{"formula": "triclinic C8H16LiNO", "sg": "P-1", "xc": "r2SCAN+rVV10", "electron effective mass [m₀]": 2.20}
{"formula": "trigonal CrLiS2", "sg": "P-3m1", "xc": "DFT-r2SCAN", "electron effective mass [m₀]": 1.40}